Formula; Case; Method; Remark; Final-state energy with products adsorbed, relative to reactants at infinite separation [eV]
amorphous WO3 with 4.1 × 10¹⁴ OH/cm² (model of W native oxide); "reaction MoCl5 → MoCl4* + Cl* at a full inhibitor layer of butylphosphonic acid (bound by BuPO3H2 + OH* → PC4H10O3* + H2O; 1.4 per nm²), less one molecule per cell,, 1.46 nm² surface unit cell"; r²SCAN+rVV10; "not checked against measurements; one patch of a glass that a learned potential made"; -1.04